{"formula": "Cd2Zn3S2Te3", "sg": "R3m", "case": "at 1.5 GPa", "xc": "r²SCAN+SOC", "calculated minimum direct band gap [eV]": 0.232}
{"formula": "Ga6P2AsSb3", "sg": "P3m1", "case": "uniaxially strained by +3.6% along [0001], zero transverse strain", "xc": "PBEsol", "lowest zone-center optical phonon frequency (negative if imaginary) [cm-1]": 32.83}